Computed values

According to hybrid DFT (HSE06), an As dangling bond (backed by two Ga) with added H near the interface of Al2O3 on As-terminated GaAs(001) (in the GaAs, 0.7 Å away from interface 1 with Al<sub>2</sub>O<sub>3</sub>, top (001) face, arsenic termination) (remark: one site in one model; a lower structure may be missing; not checked against measurements) has a binding energy (positive if bound) relative to interstitial H 7.3 Å into the GaAs (Fermi level at the VBM of GaAs) of 0.26 eV, a binding energy (positive if bound) relative to interstitial H 7.3 Å into the GaAs (Fermi level at mid-gap of GaAs) of 1.51 eV and a binding energy (positive if bound) relative to interstitial H 7.3 Å into the GaAs (Fermi level at the CBM of GaAs) of 1.16 eV.